{"formula": "dissociation of adsorbed HCO into CH* and O* on Si-terminated C54 TiSi2(111)", "xc": "harmonic transition-state theory on RPBE//rev-vdW-DF2", "remark": "the surface itself rearranges; no saddle, as the path falls straight to the products", "lg(k_fwd/s⁻¹) at 200 °C": 8.1, "lg(k_fwd/s⁻¹) at 300 °C": 8.9, "lg(k_fwd/s⁻¹) at 400 °C": 9.5, "log10 of the reverse reaction rate per site in s⁻¹ at unit coverages and 300 °C": -2.6}
{"formula": "CCCC* → CCC* + C* on Si-terminated Mo3Si(110)", "xc": "r²SCAN+rVV10//rev-vdW-DF2", "remark": "the same calculation in rev-vdW-DF2 missed its lab check", "barrier height from the adsorbed reactant to the transition state [eV]": 2.05}
{"formula": "HfRuGe", "sg": "P-62m", "case": "after r2SCAN structural relaxation", "xc": "r2SCAN", "ballistic-limit conductance per cross-sectional area, current crossing the (0001) plane [×10¹⁵ S/m²]": 0.754, "ballistic-limit conductance per cross-sectional area, current crossing the (10-10) plane [×10¹⁵ S/m²]": 0.184, "ballistic-limit conductance per cross-sectional area, current crossing the (11-20) plane [×10¹⁵ S/m²]": 0.181, "ballistic-limit conductance per cross-sectional area, current crossing the (10-11) plane [×10¹⁵ S/m²]": 0.652}
{"formula": "IrAl", "sg": "Pm-3m", "case": "P trapped at a vacancy of Al, P next to 8 Ir and 6 Al, including the vacancy's formation, P taken from P2 gas, removed Al referred to the pure element", "xc": "RPBE on rescaled r²SCAN geometries", "remark": "not checked against measurements; the real crystal is probably full of vacancies, unlike this ideal one", "solution energy E_sol excluding zero-point energy [eV]": 2.62, "solution energy E_sol with r²SCAN ZPE [eV]": 2.63}
{"formula": "the aqueous equilibrium [SnCl(OH)3(H2O)2] + Cl⁻ + H⁺ ⇌ [SnCl2(OH)2(H2O)2] + H2O", "xc": "ωB97M-V/SMD//B3LYP-D4 with no outer waters and a literature proton hydration energy", "remark": "not checked against measurements, and ωB97M-V/SMD's mean absolute error on binding constants is 8.1 log units", "decimal logarithm of the equilibrium constant K at 25 °C": 7.1, "ΔG°_rxn(25 °C) [kJ/mol]": -40.8}
{"formula": "bare Si(100) slab with p(2×2) dimer buckling", "case": "Si atom (in Cl3Si; bonded to 3 Cl, and to Si of the surface) of reacted SiCl4 (split into Cl3Si (on Si) and Cl (on Si)), adsorbed at a surface density of 0.85 × 10¹⁴ per cm²", "xc": "PBEsol ΔSCF on r²SCAN+rVV10 geometries", "remark": "not checked against measurements; other products may be lower", "Si 2p3/2 BE shift from Si with 4 bonded Cl neighbors in SiCl4 vapor [eV]": -2.82}
{"formula": "silicon carbide (SiC)", "sg": "P63mc", "case": "substitutional Ge on the C site at the (4,1) stacking fault on the (0001) plane, 4H polytype, Zhdanov stacking sequence running towards the silicon face, in the 0 charge state", "xc": "PBEsol on rescaled r²SCAN geometries (VASP)", "remark": "not checked against measurements", "segregation energy at the site closest to the fault plane (relative to the bulk hexagonal site, negative if bound) [eV]": 0.023, "E_seg (lowest-energy site near the SF vs. bulk h site, negative = bound) [eV]": -0.020}
{"formula": "Cp adsorbed on Ir(111) precovered with 5.8 O per nm²", "case": "supercell area of 1.03 nm²", "xc": "RPBE//rev-vdW-DF2", "remark": "the same calculation in rev-vdW-DF2 missed its lab check on clean surfaces", "formation energy relative to CH4(g) and H2(g) [eV]": 6.13, "adsorption energy difference from the bare surface (positive if weaker) [eV]": 0.52}
{"formula": "gas-phase reaction VOCl3 + NH3 → VOCl2(NH2) + HCl", "xc": "r²SCAN-D4//PBE0-D3(BJ)", "remark": "not checked against measurements", "heat of reaction at 298 K (ΔH, negative if exothermic) [kJ/mol]": 31.5}
{"formula": "a-InGaZnO4 at a low density of 4.75 g/cm³", "case": "O atom (bonded to 1 In, 1 Ga and 1 Zn; to 2 In, 1 Ga and 1 Zn without the defect; 2.35 Å from the defect) at an O vacancy holding one H (charge +1; as H on metal; the missing O was bonded to 1 In, 1 Ga and 2 Zn; nearest metals Zn at 1.7 Å, Zn at 1.9 Å, Ga at 2.2 Å, In at 2.5 Å and Zn at 3.1 Å)", "xc": "r2SCAN", "remark": "not checked against measurements; a learned potential made the glass; without the cell's charged background, about 0.2 eV higher per unit of positive charge; with the core hole its sign may differ", "initial-state O 1s core-level binding energy shift relative to the O average in the defect-free film [eV]": -0.03, "initial-state O 1s core-level shift (CLS) from the same atom's binding energy in the pristine structure [eV]": 0.04}
{"formula": "amorphous In-Ga-Zn oxide (In:Ga:Zn = 1:3:6)", "case": "Zn atom (neighbours O at 1.82, 1.89 and 1.97 Å; nearest metal Ga at 2.81 Å; 2.3 Å from the defect) at an O vacancy (charge +2; the missing O was bonded to 4 Zn; nearest metals Zn at 2.2 Å, Zn at 2.3 Å, Zn at 2.5 Å, Zn at 2.6 Å and Zn at 2.7 Å)", "xc": "r2SCAN", "remark": "not checked against measurements; a learned potential made the glass; without the cell's charged background, about 0.2 eV higher per unit of positive charge; with the core hole its sign may differ", "initial-state Zn 1s core-level binding energy shift relative to the Zn average in the defect-free film [eV]": 1.43, "initial-state Zn 1s core-level shift (CLS) from the same atom's binding energy in the pristine structure [eV]": 1.45}
{"formula": "osmium (Os)", "sg": "P63/mmc", "case": "substrate-free layer, 4.1 nm thick, parallel to the (0001) plane, thickness of 19 atomic planes", "xc": "PBEsol on rescaled r²SCAN geometries", "remark": "a lower magnetic state may have been missed", "DOS at E_F [states/(eV atom)]": 0.647}